the cleavage of the Si–N bond of the silicon nitride cluster model Si(NH2)2(OH)-NHSiH3 by H3PO4 in aqueous solution (6 further explicit waters, etchant at 1 mol/L, associative path) was studied in PBE0-D3(BJ)/SMD//B3LYP-D4 (remark: this method missed its lab check), where its Gibbs free energy of the third intermediate (adduct) relative to the separated reactants at 25 °C equals -37.3 kJ/mol, its free energy of the H-transfer transition state TS4 relative to the isolated reactants at 25 °C equals -36.0 kJ/mol, its free energy of the adduct INT4 relative to the isolated reactants at 25 °C equals -35.8 kJ/mol, its Gibbs free energy of the fifth transition state (2 H transfers) relative to the separated reactants at 25 °C equals -31.7 kJ/mol, its free energy of intermediate 5 (adduct) at 25 °C with respect to the separated reactants equals -67.8 kJ/mol and its relative free energy of TS6 (Si-N scission, 25 °C, isolated reactants = 0) equals -46.0 kJ/mol.
Si-C bond scission in Si(OH)F2-CH3 (low-k SiCOH cluster model) by aqueous F⁻ in the presence of NH4⁺ (3 further explicit waters, etchant at 1 mol/L, its parts already together, associative path) was studied in ωB97M-V/SMD//B3LYP-D4 (remark: this method missed its lab check), where its Gibbs free energy of the third intermediate (adduct) relative to the separated reactants at 25 °C equals 52.5 kJ/mol, its Gibbs energy of the fourth transition state relative to the separated reactants (Si-C breaks and H transfer, 25 °C) equals 149.9 kJ/mol and its ΔG_PC relative to isolated reactants (T = 25 °C) equals -94.7 kJ/mol.